Simulation summary

According to RPBE//rev-vdW-DF2, MoH2Cp2 adsorbed on Mo(110) precovered with 11.4 H per nm² (1.75 nm² cell) (remark: the same calculation in rev-vdW-DF2 missed its lab check on clean surfaces; an adsorbate's ring lies on the surface, and has nearly left its metal; an adsorbed state may be short-lived) has a ΔE_ads (negative for stable adsorption) of -1.22 eV.